When SrGeN [No. 129] is calculated with r2SCAN meta-GGA, the hyperbolic spectral bandwidth Δ(ħω) is 1.86 eV and the mean ε2 over 800–2500 nm (interband only, no Drude term) is 3.6.
When SrAu$_{4}$Zn$_{6}$ [No. 187] is calculated with r2SCAN meta-GGA, the hyperbolic spectral bandwidth Δ(ħω) is 0.00 eV and the mean ε2 over 800–2500 nm (interband only, no Drude term) is 56.
We ran r2SCAN meta-GGA on ScMg$_{2}$Ag$_{2}$ [No. 65] and found that its hyperbolic spectral bandwidth Δ(ħω) is 0.00 eV and its mean ε2 over 800–2500 nm (interband only, no Drude term) is 35.
We ran r2SCAN meta-GGA on Ba6ZnIn5 [Cmmm] and found that its hyperbolic spectral bandwidth Δ(ħω) is 0.00 eV and its mean ε2 over 800–2500 nm (interband only, no Drude term) is 25.
When Sr$_{2}$AuIn$_{7}$ [No. 115] is calculated with r2SCAN meta-GGA, the hyperbolic spectral bandwidth Δ(ħω) is 0.00 eV and the mean ε2 over 800–2500 nm (interband only, no Drude term) is 30.
When La$_{5}$AuSe$_{4}$ [No. 71] is calculated with r2SCAN+rVV10, the hyperbolic spectral bandwidth Δ(ħω) is 0.00 eV and the mean ε2 over 800–2500 nm (interband only, no Drude term) is 27.
We ran r2SCAN meta-GGA on Cu$_{8}$Ge$_{2}$As [No. 71] and found that its hyperbolic spectral bandwidth Δ(ħω) is 0.00 eV and its mean ε2 over 800–2500 nm (interband only, no Drude term) is 31.
We ran r2SCAN meta-GGA on Sr2Ag3Ga4Al [P-4m2] and found that its hyperbolic spectral bandwidth Δ(ħω) is 0.00 eV and its mean ε2 over 800–2500 nm (interband only, no Drude term) is 37.
When CaPt3Ge [P4mm] is calculated with r2SCAN meta-GGA, the hyperbolic spectral bandwidth Δ(ħω) is 0.00 eV and the mean ε2 over 800–2500 nm (interband only, no Drude term) is 30.
We ran r2SCAN meta-GGA on BaSrZn10 [Pmmm] and found that its hyperbolic spectral bandwidth Δ(ħω) is 0.00 eV and its mean ε2 over 800–2500 nm (interband only, no Drude term) is 36.
We ran r2SCAN meta-GGA on YMg5Ag [Cmcm] and found that its hyperbolic spectral bandwidth Δ(ħω) is 0.00 eV and its mean ε2 over 800–2500 nm (interband only, no Drude term) is 61.
We ran r2SCAN meta-GGA on CaAu2Sb [Pmmm] and found that its hyperbolic spectral bandwidth Δ(ħω) is 0.72 eV and its mean ε2 over 800–2500 nm (interband only, no Drude term) is 16.
We ran r2SCAN meta-GGA on Y6Au2Se3S [C2/m] and found that its hyperbolic spectral bandwidth Δ(ħω) is 0.00 eV and its mean ε2 over 800–2500 nm (interband only, no Drude term) is 22.
We ran r2SCAN meta-GGA on Ca$_{2}$IrCdN [No. 123] and found that its hyperbolic spectral bandwidth Δ(ħω) is 0.00 eV and its mean ε2 over 800–2500 nm (interband only, no Drude term) is 32.
We ran r2SCAN meta-GGA on Y$_{5}$P$_{4}$Se [No. 12] and found that its hyperbolic spectral bandwidth Δ(ħω) is 0.00 eV and its mean ε2 over 800–2500 nm (interband only, no Drude term) is 0.30.
When Ca$_{4}$Ag$_{3}$Sn [No. 166] is calculated with r2SCAN meta-GGA, the hyperbolic spectral bandwidth Δ(ħω) is 0.00 eV and the mean ε2 over 800–2500 nm (interband only, no Drude term) is 28.
We ran r2SCAN meta-GGA on CaAg4Zn2 [I4/mmm] and found that its hyperbolic spectral bandwidth Δ(ħω) is 0.00 eV and its mean ε2 over 800–2500 nm (interband only, no Drude term) is 41.
We ran r2SCAN meta-GGA on Ta$_{4}$AuGaC$_{2}$ [No. 187] and found that its hyperbolic spectral bandwidth Δ(ħω) is 0.19 eV and its mean ε2 over 800–2500 nm (interband only, no Drude term) is 37.
When NaZr$_{2}$AsTe$_{2}$ [No. 166] is calculated with r2SCAN+rVV10, the hyperbolic spectral bandwidth Δ(ħω) is 0.93 eV and the mean ε2 over 800–2500 nm (interband only, no Drude term) is 5.1.
When Sc$_{2}$MgZn$_{3}$ [No. 123] is calculated with r2SCAN meta-GGA, the hyperbolic spectral bandwidth Δ(ħω) is 0.00 eV and the mean ε2 over 800–2500 nm (interband only, no Drude term) is 39.
When SrPd$_{2}$Al$_{9}$ [No. 141] is calculated with r2SCAN meta-GGA, the hyperbolic spectral bandwidth Δ(ħω) is 0.00 eV and the mean ε2 over 800–2500 nm (interband only, no Drude term) is 64.
When YbNiIr [No. 74] is calculated with r2SCAN meta-GGA, the hyperbolic spectral bandwidth Δ(ħω) is 0.00 eV and the mean ε2 over 800–2500 nm (interband only, no Drude term) is 55.
When SrNiIn$_{4}$ [No. 63] is calculated with r2SCAN meta-GGA, the hyperbolic spectral bandwidth Δ(ħω) is 0.00 eV and the mean ε2 over 800–2500 nm (interband only, no Drude term) is 45.
We ran r2SCAN meta-GGA on Nb3As2 [P4/m] and found that its hyperbolic spectral bandwidth Δ(ħω) is 0.00 eV and its mean ε2 over 800–2500 nm (interband only, no Drude term) is 43.
When Ag2Te2Se3 [P-1] is calculated with r2SCAN+rVV10, the hyperbolic spectral bandwidth Δ(ħω) is 1.91 eV and the mean ε2 over 800–2500 nm (interband only, no Drude term) is 33.
We ran r2SCAN meta-GGA on PtCu$_{5}$Zn$_{6}$ [No. 71] and found that its hyperbolic spectral bandwidth Δ(ħω) is 0.00 eV and its mean ε2 over 800–2500 nm (interband only, no Drude term) is 40.
We ran r2SCAN meta-GGA on Ir$_{3}$Zn$_{4}$ [No. 176] and found that its hyperbolic spectral bandwidth Δ(ħω) is 0.00 eV and its mean ε2 over 800–2500 nm (interband only, no Drude term) is 43.
We ran r2SCAN meta-GGA on VMo$_{2}$ [No. 12] and found that its hyperbolic spectral bandwidth Δ(ħω) is 0.00 eV and its mean ε2 over 800–2500 nm (interband only, no Drude term) is 47.
We ran r2SCAN meta-GGA on SrMgNi [No. 71] and found that its hyperbolic spectral bandwidth Δ(ħω) is 0.00 eV and its mean ε2 over 800–2500 nm (interband only, no Drude term) is 32.
We ran r2SCAN meta-GGA on MgZn2-type CaCd$_{2}$ and found that its hyperbolic spectral bandwidth Δ(ħω) is 0.00 eV and its mean ε2 over 800–2500 nm (interband only, no Drude term) is 40.
When BaRh$_{2}$Sb$_{2}$ [No. 129] is calculated with r2SCAN meta-GGA, the hyperbolic spectral bandwidth Δ(ħω) is 0.00 eV and the mean ε2 over 800–2500 nm (interband only, no Drude term) is 30.
When Pt5Ag2Zn [I4/mmm] is calculated with r2SCAN meta-GGA, the hyperbolic spectral bandwidth Δ(ħω) is 0.00 eV and the mean ε2 over 800–2500 nm (interband only, no Drude term) is 62.